Crystal & Case & Functional & Remark & Result \\
\hline
amorphous Zn2SiO4 & reaction Zn-O + NH3 → Zn-NH2 + H-O of one molecule with one Zn-O bond, at one 3.35 Å bond picked for a low transition state, with the attacked Zn bonded to 3 O, and the leaving O to 1 Si and 2 Zn at angles of 65°, 113° and 139° to the bond, at the transition state & r2SCAN+rVV10 & a learned potential made the glass; other bonds change too; the attacked bond doesn't fully break & Bader charge of the attacked Zn 1.27 e; Bader charge of the leaving O -1.46 e; Bader charge of the molecule's N -1.34 e; Bader charge of the transferred H 0.66 e \\
a-ZnSnO3 & reaction Zn-O + HCl → Zn-Cl + H-O of one molecule with one Zn-O bond, at one 2 Å bond picked for a low transition state and for a low product, with the attacked Zn bonded to 4 O, and the leaving O to 1 Zn and 2 Sn at angles of 102° and 117° to the bond, before the molecule comes & r2SCAN+rVV10 & a learned potential made the glass & Bader charge of the attacked Zn 1.34 e; Bader charge of the leaving O -1.28 e \\